Computed values

## ScTaO4 (Cmmm), neutral Sc vacancy, under -3% of biaxial strain in the (100) plane ({110} on the underlying tetragonal axes), 24-atom cell, from the pure elements
GGA-PBEsol results
remark: doubtful
formation energy: 14.16 eV

## ordered In₀.₇₅Ga₀.₂₅Se (P3m1, #156), neutral Ga antisite on the Se site (Ga_{Se}) (site 2 of 4), 32-atom cell, from the pure elements
MACE-MPA-0+D3(BJ) (machine-learned potential) results
formation energy: 2.48 eV

## MoWS₃Se (P3m1, #156), neutral W antisite on the Mo site (W_{Mo}), 24-atom cell, from the pure elements
MACE-MPA-0 (machine-learned potential) results
remark: doubtful: it includes the strain energy of another functional's geometry
formation energy: 0.17 eV

## MoWS₂Te₂ (P3m1, #156), neutral W antisite on the Mo site (W_{Mo}), 24-atom cell, from the pure elements
LAK results
remark: doubtful: it includes the strain energy of another functional's geometry
formation energy: 0.50 eV

## HgZnCd₄Mg₂Te₈ (Imm2, #44), neutral Zn antisite on the Mg site (Zn_{Mg}) (site 1 of 2), 32-atom cell, from the pure elements
GGA-PBE results
formation energy: 0.92 eV

## Al₃Ga₃N₅P (P3m1, #156), neutral Al self-interstitial (Alᵢ), 36-atom cell, from the pure elements
PET-OMAD-S (machine-learned potential) results
formation energy: 3.29 eV

## germanium(II) sulfide (R3m, #160), neutral Ge vacancy (V_{Ge}), 32-atom cell, Ge-rich
r²SCAN results
remark: doubtful: it includes the strain energy of another functional's geometry
formation energy: -0.09 eV

## CrMo₃N₄ (P6̄m2, #187), neutral H interstitial (Hᵢ), 32-atom cell, from the pure elements
SevenNet-0 (machine-learned potential) results
formation energy: 1.62 eV